First-principles data

Q: What does DFT-r2SCAN give for Si-doped InGaZnO4 (R3m, 4% of Zn sites, 4.9×10²⁰ cm⁻³) (periodically doped crystal, Ga and Zn segregated by layer, neutral dopants in a Cs configuration, cell held at the pristine r2SCAN size and shape, no spin-orbit interaction) (remark: not checked against measurements)?
A: The doping-induced valence band edge shift (aligned at the host cores) is -0.014 eV, the valence-band-edge spectral weight after doping is 82 %, the Si character at the top of the valence band is 0.0 %, the ΔE_CBM (doped minus undoped, host cores aligned) is -0.046 eV, the Bloch spectral weight of the CB edge is 99 % and the atom-projected weight of Si at the conduction band edge EC is 0.2 %.